formula	space group	case	functional	remark	result	observed
MgIn2As2	-	thin film exposing the (10-10) face, ~10 Å thick, indexed on the ordered crystal's axes, outermost In replaced by Ga	HSE03	-	work function 5.3 eV	-
MgCdZn2Si2O8	Pm	-	HSE	doubtful: it includes the strain energy of another functional's geometry	energy of mixing from CdZnSiO4 and MgZnSiO4 in the P2/m structure 8.727 meV/atom	-
Sr2MgGa3Sn4	P-4m2	neutral Mg-on-Sr antisite, 30-atom cell, from the pure elements	HSE	doubtful: it includes the strain energy of another functional's geometry	formation energy 2.3 eV	-
(001) Sc2NiAl4Ge2 surface	I4/mmm	d_slab = 9.3 Å	GGA-PBEsol	-	surface energy 1.1 J/m²	-
(110) Fr3FeF6 surface	Fm-3m	d_slab = 10.1 Å	r²SCAN	-	surface energy 0.3 J/m²	-
MgScCuZn	F-43m	-	HSE	-	density of states within about 0.2 eV of the Fermi level 0.424 states/eV per atom; mean Fermi velocity 6.424 10⁵ m/s	-
Ru3Rh2CoAl6	Immm	-	r²SCAN	-	density of states within about 0.4 eV of the Fermi level 0.391 states/eV per atom	-
Nb2Ti3C5	R-3m	neutral nitrogen at an interstitial site (N_i), relative to the pure elements, supercell of 40 atoms	GGA-PBEsol	-	formation energy 3.2 eV	-
(11-20) MgYAu2Zn2 surface	P-3m1	d_slab = 8.9 Å	HSEsol	-	work function 4.2 eV	-
(100) LaRhSiN surface	P4/nmm	d_slab = 5.9 Å	r²SCAN	-	work function 3.4 eV	-
ZrVPt6	P4/mmm	neutral platinum vacancy (Vac_Pt) (next to 8 Pt, 2 V and 2 Zr), relative to the pure elements, supercell of 32 atoms	GGA-PBEsol	-	formation energy 2.2 eV	-
Mn	P63/mmc	(0001) surface, 5.9 Å film	r²SCAN	-	work function 5.2 eV	Mn (I-43m): work function 4 eV (approximate value)
Ag5In	R32	substitutional gallium impurity at the indium site (Ga_In), 1 in every 4 substituted	SevenNet-l3i5 (machine-learned potential)	-	substitution energy 0.1 eV	-
Sn4GeS4Se	Cm	Al substituting for Sn (site 1 of 4), 1 in 12	HSE	doubtful: it includes the strain energy of another functional's geometry	substitution energy -0.4 eV	-
HfNiPdSn	F-43m	-	r²SCAN+rVV10	-	volume 16 Å³ per atom	-
Sc10Bi3Sb5Te2	Amm2	-	r²SCAN	-	volume 26 Å³ per atom	-